According to ωB97X-D3(BJ), the gas-phase formation of TaHBr4 and SiHBrCl2 from TaBr5 and SiH2Cl2 via ligand exchange has a reacting Ta-Br bond length in reactant 1 of 2.46 Å, a Mayer bond order of the first reactant's reacting tantalum–bromine bond of 1.15, a net charge on the Ta atom in reactant 1 by Hirshfeld partitioning of 0.48 e, a length of the reacting Si–H bond in the second reactant of 1.47 Å, a Mayer bond order of the second reactant's reacting silicon–hydrogen bond of 0.94 and a charge on the silicon centre in the second reactant by Hirshfeld partitioning of 0.35 e.

According to ωB97X-D3(BJ), the reactant complex of the gas-phase silylation TaBr5 + Si2H6 → Ta(SiH3)Br4 + SiH3Br (singlet) has an interatomic distance R(Ta-Br) for the bond cleaved during the reaction of 2.47 Å, a Mayer bond order of the Ta–Br bond broken in the reaction of 1.13, a length of the Si-Si bond cleaved in the reaction of 2.33 Å, a breaking Si–Si bond order from Mayer analysis of 0.93, a distance between the Ta and Si atoms that become bonded in the reaction of 3.38 Å and a Mayer bond index of the Ta-Si bond that the reaction creates of 0.15.

At the ωB97X-D3(BJ) level, the saddle point for the gas-phase TaBr5 + SiHCl3 → Ta(SiCl3)Br4 + HBr silylation reaction (along the singlet reaction coordinate) shows a d(Ta–Br) of the breaking bond of 3.10 Å, an order of the breaking tantalum-bromine bond from Mayer analysis of 0.38, a d(H–Si) of the breaking bond of 1.96 Å, an order of the breaking hydrogen-silicon bond from Mayer analysis of 0.14, a Ta-Si distance (forming bond) of 2.69 Å and a Mayer bond order of the forming Ta-Si bond of 0.74.